formula; system; functional; remark; result
amorphous InZnO_x (In/Zn = 2/1); "In atom (bonded to 5 O; 3.02 Å from the defect) at interstitial H (charge -1; as H on metal; nearest metals Zn at 1.7 Å, In at 2.1 Å, In at 2.2 Å, In at 3.0 Å and In at 3.0 Å)"; r²SCAN; "such values missed their lab check, which had only other elements; a learned potential made the glass; usually not the lowest form at this charge"; "¹¹⁵In quadrupolar coupling constant C_Q 110 MHz; EFG asymmetry parameter η 0.66"
amorphous In-Ga-Zn oxide (In:Ga:Zn = 5:1:6); "In atom (neighbours O at 2.15, 2.18, 2.20, 2.23 and 2.27 Å; H at 1.96 Å; nearest metal Zn at 3.01 Å; 1.96 Å from the defect) at an O vacancy holding one H (charge +1; as H on metal; the missing O was bonded to 3 In; nearest metals In at 2.1 Å, In at 2.3 Å, In at 2.5 Å, Zn at 3.4 Å and In at 3.5 Å)"; LAK on r2SCAN geometries; "such values missed their lab check, which had only other elements; a learned potential made the glass"; "¹¹⁵In quadrupolar coupling constant C_Q 138 MHz; EFG asymmetry parameter η 0.18"
amorphous In-Ga-Zn-O (In:Ga:Zn = 2:1:2); "In atom (bonded to 5 O; 3.70 Å from the defect) at an O vacancy (charge 0; the missing O was bonded to 2 In, 1 Ga and 1 Zn; nearest metals Zn at 1.5 Å, Ga at 1.6 Å, In at 2.7 Å, In at 2.7 Å and Zn at 3.2 Å)"; HSE06 on r2SCAN geometries; "such values missed their lab check, which had only other elements; a learned potential made the glass"; ¹¹⁵In quadrupolar coupling constant C_Q 216 MHz
amorphous In-Ga-Zn-O (In:Ga:Zn = 10:1:1); "In atom (bonded to 5 O; 3.87 Å from the defect) at interstitial H (charge -1; as H on metal; nearest metals Ga at 1.6 Å, In at 2.9 Å, In at 3.1 Å, Zn at 3.2 Å and In at 3.3 Å)"; r²SCAN; "such values missed their lab check, which had only other elements; a learned potential made the glass; the structure isn't a minimum in HSE06; usually not the lowest form at this charge"; "¹¹⁵In quadrupolar coupling constant C_Q 185 MHz; EFG asymmetry parameter η 0.76"